Simulation summary

Calculations on the (001) surface of LaNb3O9 (C2/m) with DFT-PBEsol yield a surface formation energy of 0.76 J m-2.

Calculations on Ga2Ti2O7 (P2_1/c, No. 14) with DFT-r2SCAN yield a V/N of 12.5 Å^3/atom.

With DFT-r2SCAN, we obtain for La3ThNi4 (P3m1, No. 156) a maximum magnetic moment on an individual atom of 0.13 Bohr magnetons, a magnetization of 0.01 T, an abs((N_↑ − N_↓)/(N_↑ + N_↓)) at EF of 16 % and an energy by which FM order is favored over the best competing order of 7 meV per magnetic atom.

With DFT-HSE06, we obtain for HfSn2O6 (Pmn2_1, No. 31) an enthalpy of formation of -2.32 eV/atom.

Calculations on the (33-1) surface of AlB2P3 (Cc) with DFT-r2SCAN yield a surface formation energy of 1.26 J m-2.

Calculations on Rh5Bi8 (C2/m) with r²SCAN+rVV10 yield a crystal density of 11.91 g/cc, an E_compound − E_competing phases of 42 meV per atom, a cohesive energy (E_coh) of 3.99 eV/atom and a DOS(EF) of 0.49 per eV per atom.

Calculations on the V_Se× defect in CdAlSbSe (R3m, No. 160) with r²SCAN+rVV10 yield a vacancy-induced change in total magnetic moment of 0.00 Bohr magnetons.

Calculations on HfTi2HgC2Bi (R3m, No. 160) with DFT-r2SCAN yield a modulus of elasticity in shear of 28 GPa and an elastic modulus (E) of 78 GPa.